Calculations on the (101) surface of K2MnCl4Br2 (space group I4/mmm) (11.3 Å film) with HISS yield an ionization potential of 7.71 eV.
Calculations on a film, in (100) orientation, of Mg₂TaN₃ (film thickness ca. 10 Å, Miller–Bravais indices {11-20} in the hexagonal parent, Zn substitution at the outermost Mg positions) with LDA yield an ionization potential of 6.22 eV.
With HSE06, we obtain for the (100) surface of Cu2InAlSe4 (space group I-42m) (11.3 Å film) an ionization potential of 5.19 eV.
With PBEsol, we obtain for a Bi₂S₂Se(010) slab (space group Immm) (d_slab = 8.3 Å) an ionization potential of 5.34 eV.
Calculations on a tetragonal TlS(101) slab (space group I4/mcm) (d_slab = 10.2 Å) with LDA yield an ionization potential of 5.14 eV.
With HSE06, we obtain for an InGa₄P₅(100) slab (space group I4̄m2) (d_slab = 3.9 Å) an ionization potential of 5.85 eV.
Calculations on the (100) surface of Sr2ZnSb2 (space group Cmc21) (9.2 Å film) with LDA yield an ionization potential of 3.92 eV.
With HISS, we obtain for a sheet of InNbO3 an ionization potential of 6.40 eV.
Calculations on the (11-20) surface of RbNaTlBi (space group R3m) (10.6 Å film) with rev-vdW-DF2 yield an ionization potential of 3.18 eV.
With optB88-vdW, we obtain for a sheet of Sn3GeS4Se4 (space group Pm) (1 layer) an ionization potential of 6.28 eV.
With PBEsol, we obtain for a MnSbS₂Cl(010) slab (space group Pnma) (d_slab = 3.8 Å) (remark: not the ground state) an ionization potential of 5.42 eV.
Calculations on a Cd₂STe(100) slab (space group Pmn2₁) (d_slab = 10.9 Å) with r²SCAN yield an ionization potential of 5.83 eV.